Ba-Fe-Al compound BaFe2Al9 (space group P6/mmm, No. 191)
functional: r2SCAN
density of electronic states g(E) within roughly 0.4 eV on either side of the Fermi level: 0.574 states/eV per atom

AlGa2P2Sb(1 0 0) surface (space group Imm2, No. 44), 8.0 Å thick film
functional: HSE06
calculated lowest direct bandgap: 2.035 eV

In4PAs2Sb (space group P-42m), neutral Sb-on-As antisite, 32-atom cell
functional: r2SCAN
mean radial displacement of the defect's first coordination shell (positive outward): 0.135 Å
largest atomic shift in the host crystal: 0.135 Å

LaHBr2 (space group P63/mmc)
functional: HSEsol
calculated band-gap energy: 4.9 eV